* wurtzite ZnO with Sr on 16.7% of the cation sites, stress-free, one quasi-random Zn40Sr8O48 cell, single domain: r2SCAN+rVV10 (remark: not checked against measurements) stiffness matrix element C11 167 GPa, stiffness matrix element C12 112 GPa, stiffness matrix element C13 99 GPa, stiffness matrix element C33 163 GPa, stiffness matrix element C44 31 GPa
* wurtzite GaN with Zn on 2.08% of the cation sites and O on 2.08% of the anion sites, stress-free, one quasi-random Ga47ZnN47O cell, single domain: DFT (PBEsol) (remark: not checked against measurements) stiffness matrix element C11 339 GPa, stiffness matrix element C12 127 GPa, stiffness matrix element C13 93 GPa, stiffness matrix element C33 377 GPa, stiffness matrix element C44 90 GPa
* wurtzite AlN co-doped with Ca (4.17% of cation sites) and Sn (4.17% of cation sites), no applied stress, one SQS realization with cell contents Al44Ca2Sn2N48, uniformly poled (one domain): r2SCAN+rVV10 (remark: not checked against measurements) stiffness matrix element C11 372 GPa, stiffness matrix element C12 136 GPa, stiffness matrix element C13 110 GPa, stiffness matrix element C33 347 GPa, stiffness matrix element C44 110 GPa
* Er-doped polar orthorhombic ZrO2 (Pca2₁) with Er on 12.5% of cation sites and charge-compensating vacancies on 3.12% of O sites, cell and ions relaxed to zero stress, single Zr28Er4O62 SQS cell, single-domain state, 1 along the long axis, 3 along P measured from the fluorite phase: r2SCAN+rVV10 (remark: not checked against measurements; a more distorted form of the stress-free polar phase is lower) stiffness matrix element C11 344 GPa, stiffness matrix element C22 365 GPa, stiffness matrix element C33 375 GPa, stiffness matrix element C23 132 GPa, stiffness matrix element C13 119 GPa, stiffness matrix element C12 146 GPa
* wz-GaN with a cation-site In concentration of 8.33%, single-domain (0001) epitaxial film, 0% biaxial strain, alloy modeled by one Ga44In4N48 SQS: DFT-LDA (remark: not checked against measurements) stiffness matrix element C11 350 GPa, stiffness matrix element C12 136 GPa, stiffness matrix element C13 101 GPa, stiffness matrix element C33 388 GPa, stiffness matrix element C44 91 GPa
* Ti-substituted Pca2₁ HfO2, 6.25% of cation sites, (001) film, 0% biaxial strain, Hf30Ti2O64 SQS cell, single domain, axis 1 = long axis, axis 3 ∥ P (fluorite reference): r2SCAN meta-GGA (remark: not checked against measurements) stiffness matrix element C11 326 GPa, stiffness matrix element C22 400 GPa, stiffness matrix element C33 397 GPa, stiffness matrix element C23 120 GPa, stiffness matrix element C13 82 GPa, stiffness matrix element C12 116 GPa
* Lu-doped polar orthorhombic ZrO2 (Pca2₁) with Lu on 6.25% of cation sites and charge-compensating vacancies on 1.56% of O sites, cell and ions relaxed to zero stress, single Zr30Lu2O63 SQS cell, single-domain state, 1 along the long axis, 3 along P measured from the fluorite phase: HSE06 hybrid DFT (remark: not checked against measurements) stiffness matrix element C11 339 GPa, stiffness matrix element C22 391 GPa, stiffness matrix element C33 391 GPa, stiffness matrix element C23 130 GPa, stiffness matrix element C13 102 GPa, stiffness matrix element C12 134 GPa
* wz-Ga0.75Sc0.25N with a cation-site La concentration of 16.7%, no applied stress, one SQS realization with cell contents Ga28Sc12La8N48, uniformly poled (one domain): r2SCAN+rVV10 (remark: not checked against measurements) stiffness matrix element C11 204 GPa, stiffness matrix element C12 123 GPa, stiffness matrix element C13 111 GPa, stiffness matrix element C33 208 GPa, stiffness matrix element C44 54 GPa